First-principles data

Crystal  Symmetry  System  Theory  Remark  Energy of formation [eV per atom]  lab value
InSbSe3  R3m  -  rVV10  -  -0.37  -
Ti2FeCo2Ga  Cmcm  -  DFT (LDA)  doubtful: it includes the strain energy of another functional's geometry  -0.41  -
wurtzite GaN  P63mc  -  MACE-MPA-0 (machine-learned potential)  -  -0.54  formation enthalpy = -0.85 eV/atom
MgScGe2  Amm2  -  PET-OMat-S (machine-learned potential)  -  -0.44  -
ordered Hf0.5Zr0.5SiO4  Pm  -  MACE-MPA-0 (machine-learned potential)  -  -3.12  -
YScAl2O6  Imm2  -  DFT-PBEsol  -  -3.32  -
InSc3O6  R3  -  DFT-r2SCAN  doubtful: it includes the strain energy of another functional's geometry  -3.34  -
ordered In0.5Ga0.25Al0.25Sb  Cm  -  DFT-PBE  -  -0.13  -
ordered Sn0.5Si0.5Se2  P21/c  -  DFT-r2SCAN  doubtful: it includes the strain energy of another functional's geometry  -0.11  -
Ti2TaGe3  P2/c  -  DFT-PBEsol  -  -0.31  -
PtPdSi  I-4m2  -  MACE-MPA-0 (machine-learned potential)  doubtful  -0.70  -
SrSnP  P4/nmm  -  DFT (LDA)  doubtful: it includes the strain energy of another functional's geometry  -0.84  -
Ag3In  C2/m  -  optB88-vdW  doubtful: it includes the strain energy of another functional's geometry  0.02  -
ordered Al0.125In0.875P0.75As0.25  C2  -  PET-MAD-S 1.6+D3(BJ) (machine-learned potential)  -  -0.40  -
Hf2Zr2CN3  R-3m  -  PET-MAD-S 1.6 (machine-learned potential)  -  -1.76  -
Cd3Se2S  Cmc21  -  WC  doubtful: it includes the strain energy of another functional's geometry  -0.58  -
Rh2CoNiAl4  P4/mmm  -  DFT (LDA)  doubtful: it includes the strain energy of another functional's geometry  -0.86  -
SnBiSbTe4  R3m  -  DFT-PBE  doubtful: it includes the strain energy of another functional's geometry  -0.21  -
TaTiNb2O8  Pmmm  -  MACE-MPA-0 (machine-learned potential)  -  -2.79  -
NbS2  P42/mnm  -  PET-OMAD-S (machine-learned potential)  -  -0.97  NbS2 (phase not stated): formation enthalpy = -356 kJ/mol (298.15 K)
Ga3Te2Se  C2/m  -  revPBE+D3(BJ)  doubtful: it includes the strain energy of another functional's geometry  -0.36  -
GeSiCSn  P3m1  -  DFT-PBEsol  doubtful: it includes the strain energy of another functional's geometry  0.39  -
RuIr2Si6  I4/mmm  -  PET-OMat-S (machine-learned potential)  -  -0.43  -
ordered MoSe1.5Te0.5  Pmc21  nanosheet, 1L nanosheet  DFT-PBE  doubtful: it includes the strain energy of another functional's geometry  -0.57  -
ordered YSc0.5AlIn0.5N3  C2/m  -  PET-OMat-S (machine-learned potential)  -  -1.12  -
ordered PbGe0.5Si4.5C6  P3m1  -  DFT-r2SCAN  doubtful: it includes the strain energy of another functional's geometry  0.10  -
ReSTe  F-43m  -  SevenNet-l3i5+D3(BJ) (machine-learned potential)  -  -0.46  -
Ti3Ta2Ru5  P2/m  -  rSCAN  doubtful: it includes the strain energy of another functional's geometry  -0.64  -
ordered InP0.5As0.5  I-42d  -  PBE+D3(BJ)  doubtful: it includes the strain energy of another functional's geometry  -0.19  -
ScTi2N3  Immm  -  DFT-PBE  -  -1.79  -
ordered In0.75Ga0.25Se  P3m1  -  PET-OMat-S+D3(BJ) (machine-learned potential)  -  -0.49  -
Janus PtSSe  P3m1  sheet, 1 layer  SevenNet-l3i5 (machine-learned potential)  doubtful: it includes the strain energy of another functional's geometry  -0.36  -